Computed values

r²SCAN predicts that RbScSn₂O₆ (#12) has a theoretical least direct gap of 3.54 eV.

r²SCAN+rVV10 gives BaNb₂WSe₆ (#155) a volume of 25.2 Å³ per atom.

r²SCAN+rVV10 gives Cs₂SrCl₄ (#55) a static dielectric constant of 5.3.

r²SCAN gives CsSrH₃ (#221) a theoretical least direct gap of 3.26 eV.

r²SCAN predicts that PbBiO2Cl (P4/mmm) has a density of 8.21 g/cm³, an energy above competing phases of 16 meV/atom and a cohesive energy of 3.83 eV/atom. Experiment gives PbBiO2Cl (perite, Cmcm) a density of 8.16 g/cm³.

an independent-particle absorption spectrum (r²SCAN+rVV10, shifted to HSE06's gap) gives Cs₂SnCl₄ (#139) a birefringence at 589 nm of 0.652, a refractive index at 589 nm of 2.32 and a theoretical height of the onset of absorption above the band gap of 0.00 eV.

r²SCAN+rVV10 predicts that Na2Li2CaP2 (R-3m) has a density of 1.99 g/cm³ and a cohesive energy of 2.94 eV/atom.

r²SCAN+rVV10 predicts that fcc niobium dihydride has a magnetic moment of 0.00 μB per atom.

HSE gives BaPtH₄ (#15) a theoretical band gap of 3.69 eV.

r²SCAN gives thorium diboride (ThB₂) (#191) a formation energy of -0.49 eV per atom.

GGA-PBE gives V₂MoB₄ (#71) a magnetic moment of 0.00 μB per atom.

HSE predicts that LiCoSe2 (P-3m1) has a theoretical band gap of 1.10 eV.

r²SCAN+rVV10 predicts that NbPS (#71) has a spin polarisation of the current, negative for the minority spin of 0.0 %, a root-mean-square Fermi velocity of 3.09 10⁵ m/s, a lowest plasma frequency of any direction of 1.72 eV, a resistivity times mean free path of 23.2 10⁻¹⁶ Ω m², a resistivity times mean free path, along the best axis of 18.4 10⁻¹⁶ Ω m² and a resistivity times mean free path, along the worst axis of 47.4 10⁻¹⁶ Ω m².

r²SCAN+rVV10 gives KNa2TaS4 (P-421c) a density of 3.38 g/cm³, an energy above competing phases of -7 meV/atom and a cohesive energy of 4.37 eV/atom.

r²SCAN+rVV10, for the best-conducting or the mean polarisation predicts that ZrTiRh (#107) has an energy of the lowest plasmon for the best-conducting or the mean polarisation of 10.10 eV.

r²SCAN+rVV10 gives bismuth selenochloride (BiSeCl) (#62) a static dielectric constant of 34.0.